formula  system  method  remark  initial-state O 1s core-level binding energy shift relative to the O average in the defect-free film [eV]  initial-state O 1s core-level binding energy shift relative to the same atom in the defect-free structure [eV]
amorphous In-Ga-Zn oxide (In:Ga:Zn = 4:2:3)  O atom (bonded to 1 In, 1 Ga and 2 Zn; to 1 In, 1 Ga and 1 Zn without the defect; 2.94 Å from the defect) at an O vacancy holding one H (charge -1; as H on metal; the missing O was bonded to 2 In and 2 Ga; nearest metals In at 1.5 Å, Zn at 1.7 Å, In at 2.3 Å, Ga at 2.8 Å and Ga at 3.7 Å)  r²SCAN  not checked against measurements; a learned potential made the glass; metals trap two of the electrons, and in HSE06 such forms are almost never as stable as charge +1; without the cell's charged background, about 0.2 eV higher per unit of positive charge; with the core hole its sign may differ  0.05  0.33